Computed values

With HSE06@PBE, we obtain for the point defect V(O)× (next to 3 Sn) in rhombohedral O8SiSn3 (R-3) (24 atoms per supercell) a computed widest DOS gap near the Fermi level EF of 1.998 eV and a computed gap between the highest occupied and lowest unoccupied levels of 1.998 eV. With GGA-PBE, we obtain for the (10-10) surface of trigonal MoW2 (P-3m1) (t_film = 7.7 Å) (remark: doubtful: it includes the strain energy of another functional's geometry) a surface energy of 3.66 J/m^2. Calculations on the (10-10) surface of trigonal BaO2Zn (P3121) (t_film = 17.0 Å) with DFT-LDA (remark: doubtful: it includes the strain energy of another functional's geometry) yield a surface energy of 1.01 J/m^2. With GGA-PBEsol, we obtain for the (110) surface of tetragonal Sb2SnZn (I-42d) (t_film = 8.9 Å) a surface energy of 0.54 J/m^2. Calculations on the (110) surface of tetragonal Se2Sn (I-42d) (t_film = 10.2 Å) with r²SCAN+rVV10 yield an EA of 4.76 eV. In the lab, Se2Sn (P-3m1) shows an electron affinity of 5.18 eV (n-type). Calculations on Pt2AuGa3 (C2) with GGA-PBEsol (remark: doubtful: the cell and its end members may not have kept one structure) yield a mixing enthalpy with respect to Amm2 AuGa and Amm2 PtGa of 21.82 meV/atom. With r²SCAN, we obtain for the (100) surface of orthorhombic Hf3O8Zr (Cmmm) (t_film = 6.8 Å) an IP of 7.74 eV. With EAM (force field), we obtain for tetragonal FeNi4Pt3 (I4/mmm) a G_VRH of 54.01 GPa, a VRH-averaged elastic modulus E of 148.8 GPa, a maximum zone-centre vibrational frequency of the computational cell of 264.7 cm^-1, a mixing enthalpy with respect to P4/mmm NiFe and P4/mmm NiPt of -61.28 meV/atom, a Hill-averaged Poisson ratio of 0.377 and an aggregate compressional wave velocity VP of 4.252 km s⁻¹.